Nb2MoZn (space group P4/mmm, tetragonal), Ti(Nb), 1/16 substitution by HSE06 (remark: doubtful: it includes the strain energy of another functional's geometry) -> substitution energy -0.35 eV
In2Ga3Sb5 (space group F222, orthorhombic), Hg(Ga) (site 2 of 2), 1/9 substitution by MACE-MPA-0+D3(BJ) (machine-learned potential) -> substitution energy 0.63 eV
Zn3Ta2O8 (space group C2/c, monoclinic), S(O) (site 4 of 4), 1/16 substitution by PBEsol -> substitution energy 2.76 eV
ScZr2Al (space group P4/mmm, tetragonal), Hf(Zr), 1/16 substitution by r2SCAN (remark: doubtful: it includes the strain energy of another functional's geometry) -> substitution energy 0.16 eV
RhAl3 (space group P63/mmc, hexagonal), Ga(Al) (3-fold site), 1/24 substitution by WC (remark: doubtful: it includes the strain energy of another functional's geometry) -> substitution energy 0.32 eV
BaPd3Ge (space group Imma, orthorhombic), As(Ge), 1/6 substitution by PET-OMAD-S (machine-learned potential) -> substitution energy -0.09 eV
Ti5C3Si2 MAX phase, W(Ti) (site 1 of 3), 1/20 substitution by PBEsol -> substitution energy 1.01 eV
Y2RuNiGa4 (space group Amm2, orthorhombic), Ta(Y) (next to 10 Ga and 3 Ni), 1/8 substitution by HSE06 -> substitution energy 1.89 eV